Computed values

Within DFT (r2SCAN), WZ indium phosphide (strained +4.5% in shear between [11-20] and [0001]) is found to have an elastic strain energy of 4.581 meV/atom and a shear stress σs of 1.264 GPa.
Al2Ir (C2/m) was studied in hybrid DFT (HSE06), where its average DOS within approximately ±0.2 eV of the Fermi level equals 0.283 states/eV per atom.